Computed values

formula & space group & system & functional & remark & result \\
\hline
protonolysis reaction SiF₂(NH₂)₂(g) + NH₃(g) → SiF(NH₂)₃(g) + HF(g) & - & - & ωB97X-D3(BJ) & - & entropy of activation at 298 K and 1 bar (singlet pathway, from separated reactants) -166.8 J/(mol K); zero-point energy correction to the activation enthalpy from separated reactants (singlet pathway) 2.6 kJ mol⁻¹ \\
Si (001) (2×1 phase, H-capped elsewhere) & - & band of the Si-H stretch of SiH bonded to three Si (one mode per cell) beside the reacting site before the step H2O(g) → OH* + H* (at the two atoms of one dimer (bare Si and bare Ge)), 2.4 nm² per periodic cell & GGA-PBEsol & not checked against measurements & surface-normal component of the infrared intensity per cell 14 km/mol \\
VN & P-6m2 & Sc migration by the vacancy mechanism, on V's site, paired with a vacancy of V & PBEsol on r2SCAN geometries & the same calculation in r2SCAN missed its lab check; a structure wasn't relaxed in its final electronic state & Ea for diffusion at constant cv 2.05 eV \\
bare tetragonal SrTiO3(001), SrO-ended & - & ordered monolayer of the phosphonic acid C12H27O3P (R-PO(OH)2 → RPO3H* + H*, R = dodecyl, H* on a surface anion) & BEEF-vdW on rev-vdW-DF2 geometries & this kind of calculation missed its lab check; at one density or more, protons moved, so the layer isn't quite the equation's product; at one density or more, includes a rearrangement of the surface & most favourable monolayer density in terms of energy per molecule (of 2.2, 3.3 and 4.95) 2.20 molecules/nm² \\
ZnO(10-10) (wurtzite, clean surface) & - & surface Zn atom (bonded to 3 O, and to Cl of the adsorbate; 0.1 Å above the adsorbate-free surface's top heavy atom) beside reacted SiMe3Cl (split into C3H9Si (on O) and Cl (on Zn)), at a coverage of 0.75/nm² & PBEsol ΔSCF on r2SCAN+rVV10 geometries & its lab check passed, but had no case like this; other products may be lower & Zn 2p3/2 chemical shift referenced to the substrate's own Zn 2p3/2 line 0.95 eV \\
cubic diamond (carbon) & - & Os_C defect, charge -1, spin 1/2, about C3v symmetry, nucleus: C with 3 C at 1.50 Å and 1 Os at 1.82 Å, 1.82 Å from the atom with the most spin & PBEsol on HSE06 geometries & - & isotropic HFCC for ¹³C 80.3 MHz; axial component b of the carbon-13 hyperfine tensor (A∥ = a + 2b) 18.4 MHz; Voronoi atomic spin population ρ 0.157 electrons \\
transition state of the gas-phase ligand metathesis of BHCl₂ with SiH₄ yielding BH₂Cl and SiH₃Cl & - & via the spin-singlet route & ωB97X-D3(BJ) & - & B-Cl distance (breaking bond) 1.94 Å; breaking-bond B-Cl MBO 0.79; Si-H distance (breaking bond) 1.79 Å; breaking-bond Si-H MBO 0.35; bond-forming B···H distance 1.26 Å; forming-bond B-H Mayer BO 0.61 \\
rearranged form of amorphous Si3N4 with NH2 and NH, then modified (added HF: 3.4 per nm²) & - & recoil ejection of Si from the surface, kick along the outward normal to the Si atom and not to its ligands, which has 3 Si-N and 1 Si-F bonds to the surface or its ligands and lies 2.02 Å below the highest atom, 1.16 nm² cell at 0 K, one trajectory after a recoil of 19.0 eV, the departing fragment being the kicked atoms with any ligands that hung on them, less any that have broken away & r2SCAN molecular dynamics & a learned potential made the glass & maximum force holding the departing fragment back 6.12 eV/Å; rise of the departing fragment at the greatest force 0.34 Å \\
SiO₂ on 4H-SiC(0001) and (000-1) (model 4) & - & C atom (bonded to 2 H at 1.09 to 1.10 Å and 2 C at 1.61 Å; bonded to the added H; 0.5 Å into the 4H-SiC from the interface at the Si face (0001) of 4H-SiC) at a regular C-C bond with added 2 H (charge 0; 0.6 Å into the 4H-SiC from the interface at the Si face (0001) of 4H-SiC) in a stack & r2SCAN ΔSCF on HSE06 geometries & atoms' shifts narrowly missed their lab check; one small model of the interface; the named bond stays whole, and another breaks & ΔBE (C 1s, same atom, with defect minus without) -0.44 eV \\
reaction N₂H₄* → 2 NH₂* on Mo(110) precovered with 2.3 (EtCp) per nm² & - & slab cell with a surface area of 1.75 nm² & harmonic transition-state theory on optB88-vdW//rev-vdW-DF2 & the same calculation in rev-vdW-DF2 missed its lab check on clean surfaces' barriers; any barrier to entering the layer is left out & log10 of the reactive sticking coefficient at 300 °C, neglecting site blocking by the layer 0.0 \\
pristine (-111) facet of m-ZrO₂ & - & surface Zr atom (bonded to 6 O, and to N of the adsorbate; 1.1 Å below the adsorbate-free surface's top heavy atom; one of 4 alike) beside the adsorbed product of the step Hf(NMe2)3* → Hf(NMe2)2* + NMe2* (earlier: Hf(NMe2)4 dissociates at its bond to NMe2), at a coverage of 0.75/nm² & HSE06 ΔSCF on r2SCAN+rVV10 geometries & its lab check passed, but had no case like this; the product may have lower forms; less sure for a transition metal in a compound & Zr 3d5/2 chemical shift referenced to the substrate's own Zr 3d5/2 line -0.12 eV \\
the aqueous cleavage of the Si-H bond of SiH2(CH3)-H (a cluster model of hydrogen-rich SiC or SiCO) by HF2⁻ & - & 3 further explicit waters, etchant at 1 mol/L, associative path & LC-ωPBE-D3(BJ)/SMD//B3LYP-D4 & this method missed its lab check; in ωB97M-V/SMD it lies below a neighboring minimum, so is no barrier from that side & ΔG(TS2, Si–H cleavage + H transfer) vs. separated reactants at 25 °C 78.9 kJ mol⁻¹ \\
t-ZrO₂:Nd (P42/nmc) with 6.25% Nd on the cation sublattice and 1.56% charge-compensating V_O on the O sublattice & - & -2% biaxial strain relative to the polar phase's (111) plane, lowest-energy orientation for this phase, one Zr₃₀Nd₂O₆₃ SQS cell & r²SCAN & not checked against measurements & min(apc, bpc, cpc) 5.104 Å; second-longest pseudocubic lattice parameter 5.140 Å; length of the longest pseudocubic cell edge 5.207 Å \\
scission of surface-bound CHCCH(CH)O into surface-bound CHCHO and CHC on Ir(100) & - & - & RPBE//rev-vdW-DF2 & - & barrier height from the adsorbed reactant to the transition state 0.57 eV \\
non-crystalline In–Ga–Zn oxide with [In]:[Ga]:[Zn] = 2:1:1 & - & O atom (bonded to 1 In, 1 Ga and 1 Zn; 3.13 Å from the defect) at interstitial H (charge +1; as a hydroxyl; nearest metals Ga at 2.3 Å, In at 2.6 Å, In at 2.8 Å, Ga at 3.1 Å and In at 3.2 Å) & HSE06 on r2SCAN geometries & such values missed their lab check; a learned potential made the glass; includes a lasting rearrangement of the glass & C_Q (e²qQ/h) of ¹⁷O 5.18 MHz \\
4H-silicon carbide & - & complex formed by H at an interstitial site and a vanadium-for-Si substitution, 4H polytype, charge -1, spin 1/2, on the hexagonal site of Si, about Cs symmetry, nucleus: V with 1 H at 1.66 Å and 4 C at 1.97 to 2.07 Å, part of the defect and with the most spin & r2SCAN on HSE06 geometries & - & Voronoi atomic spin population ρ 0.941 electrons \\
wurtzite GaN & P63mc & Cd on Ga's site next to Ge on Ga's site, in its lowest form at each charge & DD-r2SCAN & not checked against measurements & relaxation volume in charge state +1 with the Fermi level at the valence band maximum 7.7 Å^3; relaxation volume for q = +1, EF at the CBM 13.7 Å^3; rate of change of the formation energy with equibiaxial tensile strain in (001), charge +1, Fermi level at the top of the valence band -166 meV/%; rate of change of the formation energy with uniaxial-stress tensile strain along [100], q = +1, Fermi energy at the valence band edge, lowest value over orientations -91 meV/%; max ∂E_form/∂ε for [100] uniaxial stress, tension positive, maximum taken over orientations, charge state q = +1, εF = VBM -33 meV/% \\
clean (100) surface of TiN & - & reacted CF (split into C (on N and Ti) and F (on Ti)), at a coverage of 0.86/nm² & r2SCAN on r2SCAN+rVV10 geometries & other products may be lower & work function of the adsorbate-covered surface 3.73 eV \\
GaN capped with Si₃N₄ on its polar surfaces & - & N atom (bonded to 1 H at 1.04 Å, 1 N at 1.52 Å and 2 Si at 1.93 to 1.96 Å; 1.5 Å from the defect's centre; 2.2 Å into the amorphous Si3N4 from the interface at the Ga face (0001) of GaN) at an N dangling bond (backed by two Si and one Ga) (charge +1; 1.4 Å into the amorphous Si3N4 from the interface at the Ga face (0001) of GaN) in a stack & PBEsol ΔSCF on HSE06 geometries & atoms' shifts narrowly missed their lab check; one small model of the interface; includes this model's interface dipole & ΔEB(N 1s) with respect to the mean EB inside the GaN without the defect 3.46 eV; N 1s core-level shift in the initial-state approximation, relative to the average for atoms inside the GaN in the absence of the defect 2.88 eV; N 1s CLS, final-state term (zero at the mean line inside defect-free GaN) 0.58 eV \\
hydroxylated anatase TiO2(001), with 4.7 terminal OH per nm² & - & reaction O-Ti(OtBu)3* + H2O → O-Ti(OH)(OtBu)2* + tBuOH (co-reactant's ligand exchange; following O-H* + Ti(OtBu)4 → O-Ti(OtBu)3* + tBuOH; the grafted Ti is bonded to one O and one OH of the surface), 1.28 nm² cell & transition-state theory on rev-vdW-DF2//r2SCAN+rVV10 & r2SCAN+rVV10 missed its lab check on barriers; the products lie above the transition state & log10 of the surface reaction rate constant in s⁻¹, starting from the adsorbed state, at 300 °C 9.2; log10 of the surface reaction rate constant in s⁻¹, starting from the adsorbed state, at 400 °C 9.7 \\
amorphous In-Ga-Zn oxide (In:Ga:Zn = 1:1:2) & - & O atom (bonded to 2 Ga at 1.79 to 1.80 Å), defect-free, quenched sample 7 & r2SCAN with semicore states & such values missed their lab check; a learned potential made the glass; the sign means little, as η is near 1 & C_Q (e²qQ/h) of ¹⁷O 4.49 MHz \\
cleavage of the Si–O bond by aqueous F⁻ in the Si(OH)₂F-OSiH₃ cluster model of SiO₂ & - & 1 M etchant, no further explicit water, associative path & PBE0-D3(BJ)/SMD//B3LYP-D4 & this method missed its lab check; with so few waters the barrier may be far off & activation free energy at 25 °C (largest rise from the reactants or any earlier minimum) 65.2 kJ mol⁻¹; decadic logarithm of the Eyring–Polanyi rate per bond in s⁻¹ at 25 °C with etchant at 1 mol dm⁻³ 1.4 \\
orthorhombic antimony triselenide & Pnma & Au_Sb defect, at the 4c position, 6 × Se at ⟨d⟩ = 2.95 Å & DD-RSH-CAM & a charge may not be stable; unreliable, as a larger cell changes the relaxation energy greatly & Franck–Condon relaxation energy on electron trapping by the -1 charge state 0.40 eV; average phonon energy for electron capture in charge state -1 12 meV \\
LiNbO3-type lithium tantalate & - & Ni_Ta defect & r2SCAN with HSE06 band edges & less sure for a partly filled d or f shell; the carriers may be the host's own; a charge may not be stable; the host's gap is unsure; this method missed its lab check & ε(3+/2+) − Ev 0.91 eV; Ec − ε(3+/2+) 4.53 eV \\